DFT results

compound & case & functional & remark & passivation reaction energy (negative if exothermic) exchanging atoms with trigonal Se and grey As (Fermi level at mid-gap of GaAs) [eV] \\
\hline
As dangling bond (backed by two Ga and one Al) with Se in place of the As near the interface of Al2O3 on As-terminated GaAs(001) & 1.0 Å into the GaAs from interface 2, the lower As-terminated (001) face of GaAs against Al2O3 & DFT-r2SCAN & one site in one model; not checked against measurements & -0.77 \\